First-principles data

sodium-doped SnS with a dopant concentration of 10^17.9 cm⁻³, annealed at 275 °C after growth at 295 °C, an anion share of 1 and a hydrogen partial pressure of 10^−2.5 bar | VASP (PBEsol) (remark: hydrogen from H2 or its compound with the anion, whichever gives it the lower chemical potential) | decimal logarithm of the hole number density per cubic centimetre: 18.93 | chemical potential excess over saturation: -0.415 eV
Al-doped 4H-SiC (10^17.55 cm⁻³) grown at 1500 °C with an anion share of 0.8 | Our DFT code (r2SCAN) | decimal logarithm of the hole number density per cubic centimetre: 17.13 | chemical potential excess over saturation: -1.43 eV
ZnSe, doped with 10^17 cm⁻³ As, grown at 800 °C with anion share 0.5 | VASP (PBEsol with hybrid band edges) | decimal logarithm of the hole number density per cubic centimetre: 10.65 | solid solubility as log10(atoms/cm³): 16.30 | chemical potential excess over saturation: 0.182 eV
WS$_2$ with 10^20.67 arsenic dopant atoms per cubic centimetre, synthesized at 1100 °C with the anion share set to 0.9 | Our DFT code (r2SCAN) | decimal logarithm of the hole number density per cubic centimetre: 20.66 | acceptor ionisation energy: 0.110 eV | chemical potential excess over saturation: 1.84 eV